Simulation summary

La-Y-Zr compound LaY14Zr in P4/mmm | HSE06 hybrid DFT | DOS within ~0.4 eV of E_F: 1.352 states/eV per atom
nickel copper fluoride (NiCuF6) in R-3 | vdW-DF-cx (remark: doubtful: it includes the strain energy of another functional's geometry) | formation energy: -1.5 eV per atom